Simulation summary

KFe4HC13O13 (Cc) by r2SCAN+rVV10 => elastic constant (C11) 28.8 GPa, elastic constant (C12) 9.5 GPa, elastic constant (C13) 9.6 GPa, elastic constant (C22) 23.3 GPa, elastic constant (C23) 12.1 GPa, elastic constant (C33) 31.1 GPa
Ni12Sn3As (P4/mmm) by DFT-r2SCAN => elastic constant (C11) 279 GPa, elastic constant (C12) 146 GPa, elastic constant (C13) 148 GPa, elastic constant (C33) 280 GPa, elastic constant (C44) 102 GPa, elastic constant (C66) 101 GPa
ScZrGa (Fmmm) by DFT-r2SCAN => elastic constant (C11) 134 GPa, elastic constant (C12) 54.0 GPa, elastic constant (C13) 69.7 GPa, elastic constant (C22) 162 GPa, elastic constant (C23) 50.3 GPa, elastic constant (C33) 162 GPa
potassium metaarsenate (P-1) by DFT-r2SCAN => elastic constant (C44) 5.4 GPa, elastic constant (C55) 7.2 GPa, elastic constant (C66) 13.1 GPa, elastic constant (C14) -1.7 GPa, elastic constant (C15) -1.2 GPa, elastic constant (C16) -4.7 GPa